Computed values

Compound & Space group & System & Method & Remark & Substitution energy [eV] \\
\hline
ordered Sn0.2Ge0.8 & Cm, no. 8 & Sn-site Sb (Sb_Sn) (site 2 of 2), 1 in 6 & r2SCAN & doubtful: it includes the strain energy of another functional's geometry & 0.65 \\
MoTe4Br & P-1 & P substituting for Te (site 1 of 4), 1 in 16 & LDA & doubtful: it includes the strain energy of another functional's geometry & 0.87 \\